Simulation summary

Task: estimate the optB88-vdW result for a Tl dopant on a Pb site (site 2 of 2) in orthorhombic Pb₃CdTe₄ [Cmmm] (substitution level 1/12) (remark: doubtful: it includes the strain energy of another functional's geometry).
Answer: energy of substitution 0.40 eV

Task: estimate the GGA-PBEsol result for a Pb dopant on a Mo site in WC-type molybdenum monocarbide (substitution level 1/18).
Answer: near-Fermi-level density of states (DOS, window half-width ≈ 0.4 eV) 0.276 states/eV per atom

Task: estimate the LAK result for a neutral vacancy on the Au sublattice in trigonal CaAuAs [P31m] (27-atom cell, chemical potentials of the pure elements) (remark: doubtful: it includes the strain energy of another functional's geometry).
Answer: E_form 0.20 eV

Task: estimate the r2SCAN+D3(BJ) result for As5P3 [P1].
Answer: volume 21.9 Å³/atom